Ra2ZnTeO6 (Fm-3m), Ga substituting for Zn, 1 in 4
functional: GGA-PBEsol
remark: doubtful
net spin moment of the cell: 0.013 μB
largest spin moment on one atom: 0.001 μB

Ba2LaRuO6 (P-1), Sc substituting for Ba, 1 in 6
functional: GGA-PBEsol
remark: not the ground state
net spin moment of the cell: 8 μB
largest spin moment on one atom: 1.481 μB

La2YScO6 (Pm), neutral La vacancy (site 2 of 2), 30-atom cell
functional: GGA-PBEsol
net spin moment of the cell: 1 μB
largest spin moment on one atom: 0.469 μB

TiS3 (P21/m), lithium dopant on a sulfur site (Li_S) (site 3 of 3), 1-in-24 replacement
functional: rVV10
net spin moment of the cell: 1.001 μB
largest spin moment on one atom: 0.240 μB